Task: estimate the HSE06 result for a neutral zinc monovacancy (site 2 of 3) in Zn₃Cu₃Pt₂ (Pmmm) (32-atom simulation cell).
Answer: density of states within about 0.4 eV of the Fermi level 0.223 states/eV per atom

Q: What does vdW-DF-cx give for a neutral lanthanum monovacancy in In₁₀NiLa₂ (I4/mmm) (26-atom simulation cell) (remark: doubtful)?
A: The density of states within about 0.4 eV of the Fermi level is 0.352 states/eV per atom.

Task: estimate the PBEsol result for a neutral platinum monovacancy in Pt₂Co₅Rh (I4/mmm) (32-atom simulation cell).
Answer: density of states within about 0.4 eV of the Fermi level 1.267 states/eV per atom, spin polarisation near the Fermi level -47.51 %, net spin moment of the cell 40.15 μB and largest spin moment on one atom 1.927 μB

Task: estimate the PBEsol result for a silicon atom occupying an aluminum lattice site (site 1 of 3) in Al₆Fe (Cmcm) (substitution level 1/24).
Answer: density of states within about 0.4 eV of the Fermi level 0.337 states/eV per atom

Q: What does r2SCAN give for Zn₃AuPd₅Mg₃ (Imm2)?
A: The density of states within about 0.4 eV of the Fermi level is 0.272 states/eV per atom, the shear modulus (Hill average) is 50.99 GPa, the Young's modulus (Hill average) is 135.0 GPa, the highest zone-centre vibration of the computed cell is 284.7 cm⁻¹, the Poisson's ratio (Hill average) is 0.324 and the longitudinal speed of sound in a polycrystal is 4.603 km/s.

Task: estimate the WC result for an arsenic atom occupying a phosphorus lattice site (4-fold site) in Cu₄LaP₃ (P4/mmm) (substitution level 1/12).
Answer: density of states within about 0.4 eV of the Fermi level 0.348 states/eV per atom

Task: estimate the M06-SX result for an aluminum atom occupying a platinum lattice site (next to 3 Mg and 6 Sn) in SnPtMg (P-62m) (substitution level 1/9).
Answer: density of states within about 0.4 eV of the Fermi level 0.238 states/eV per atom

Q: What does rVV10 give for Sb substituting for Sn (next to 6 Te) in ZrSnS2Te2 (P3m1) (1 in 8)?
A: The density of states within about 0.4 eV of the Fermi level is 0.447 states/eV per atom.

Task: estimate the AM05 result for CoPdZrSi2 (F222).
Answer: density of states within about 0.4 eV of the Fermi level 0.638 states/eV per atom

Task: estimate the TPSS result for D03 YMg₃ (Fm-3m).
Answer: density of states within about 0.4 eV of the Fermi level 0.467 states/eV per atom

Task: estimate the HSE06 result for neutral boron at an interstitial site in Sn₃Rh₄Sb (Pm) (32-atom simulation cell).
Answer: density of states within about 0.4 eV of the Fermi level 0.240 states/eV per atom

Q: What does rVV10 give for a neutral tellurium monovacancy (6-fold site) in Te₃As₄ (R-3m) (49-atom simulation cell)?
A: The density of states within about 0.4 eV of the Fermi level is 0.349 states/eV per atom.

Task: estimate the rVV10 result for an indium atom occupying a platinum lattice site in MnP-type PtSi (substitution level 1/16).
Answer: density of states within about 0.4 eV of the Fermi level 0.289 states/eV per atom

Task: estimate the HISS result for a neutral H interstitial in Ba2Pd3AgSb4 (P-4m2) (30-atom cell).
Answer: density of states within about 0.4 eV of the Fermi level 0.339 states/eV per atom

Q: What does PBEsol give for W₅Si₃ (C2/c)?
A: The density of states within about 0.4 eV of the Fermi level is 0.588 states/eV per atom.

Q: What does PBEsol give for Ge substituting for Si (9-fold site) in ZrTaIr2Si2 (P21/m) (1 in 8)?
A: The density of states within about 0.4 eV of the Fermi level is 0.479 states/eV per atom.

Task: estimate the HISS result for Zr substituting for Nb in 1T-NbTe2 (P-3m1) (1 in 9).
Answer: density of states within about 0.4 eV of the Fermi level 0.459 states/eV per atom

Q: What does MS-PBEl give for neutral antisite platinum on the germanium sublattice in NiPt₅GeSi₂ (C2) (36-atom simulation cell)?
A: The density of states within about 0.4 eV of the Fermi level is 0.355 states/eV per atom.

Q: What does HISS give for RuMgAs (Pnma)?
A: The density of states within about 0.4 eV of the Fermi level is 0.349 states/eV per atom.

Q: What does r2SCAN give for a sulfur atom occupying a nitrogen lattice site in Ir₂LaB₂N (I4/mmm) (substitution level 1/5)?
A: The density of states within about 0.4 eV of the Fermi level is 0.154 states/eV per atom.

Q: What does r2SCAN give for Fe substituting for Ta (site 1 of 2) in 6R-TaS2 (R3m) (1 in 8)?
A: The density of states within about 0.4 eV of the Fermi level is 0.400 states/eV per atom.

Task: estimate the r2SCAN result for In₃RhMg₁₂ (P4/mmm).
Answer: density of states within about 0.4 eV of the Fermi level 0.378 states/eV per atom

Task: estimate the optPBE-vdW result for Sn substituting for Si in LaPdSi (P63/mmc) (1 in 8).
Answer: density of states within about 0.4 eV of the Fermi level 0.804 states/eV per atom

Task: estimate the PBEsol result for neutral antisite silicon on the aluminum sublattice in AlYSi (P31m) (54-atom simulation cell).
Answer: density of states within about 0.4 eV of the Fermi level 0.408 states/eV per atom

Q: What does PBEsol give for a hafnium atom occupying a manganese lattice site in Al₄Co₂Mn (R-3m) (substitution level 1/6)?
A: The density of states within about 0.4 eV of the Fermi level is 0.500 states/eV per atom, the spin polarisation near the Fermi level is -3.62 %, the net spin moment of the cell is 3.217 μB and the largest spin moment on one atom is 2.682 μB.

Task: estimate the HSE06 result for a neutral antimony monovacancy (next to 2 Fe and 8 Zr) in FeZr₁₀Sb₅ (C2) (32-atom simulation cell).
Answer: density of states within about 0.4 eV of the Fermi level 0.645 states/eV per atom, spin polarisation near the Fermi level 0.56 % and largest spin moment on one atom 3.205 μB

Q: What does r2SCAN+SOC give for Ga₃Mg (I4/mmm)?
A: The density of states within about 0.4 eV of the Fermi level is 0.334 states/eV per atom.

Q: What does r2SCAN+D3(BJ)-ATM+SOC give for a neutral Ti vacancy in Ti2NbIn (P4/mmm) (32-atom cell)?
A: The density of states within about 0.4 eV of the Fermi level is 1.026 states/eV per atom.

Task: estimate the r2SCAN result for a neutral V vacancy (5-fold site) in V4C3 (Cmmm) (28-atom cell).
Answer: density of states within about 0.4 eV of the Fermi level 0.528 states/eV per atom

Q: What does r2SCAN+SOC give for neutral antisite palladium on the magnesium sublattice in Ga₂PdY₃Mg₃ (P31m) (27-atom simulation cell)?
A: The density of states within about 0.4 eV of the Fermi level is 0.730 states/eV per atom.

Task: estimate the r2SCAN result for neutral antisite lutetium on the aluminum sublattice (12-fold site) in Al₈Cr₄Lu (I4/mmm) (26-atom simulation cell) (remark: doubtful: the cells may be in different spin or electronic states, so their differences needn't come from the stated change).
Answer: density of states within about 0.4 eV of the Fermi level 0.521 states/eV per atom, spin polarisation near the Fermi level -0.31 %, net spin moment of the cell 0.115 μB and largest spin moment on one atom 2.629 μB

Q: What does r2SCAN give for Cr₄Mo₅ (I4/mmm)?
A: The density of states within about 0.4 eV of the Fermi level is 0.689 states/eV per atom.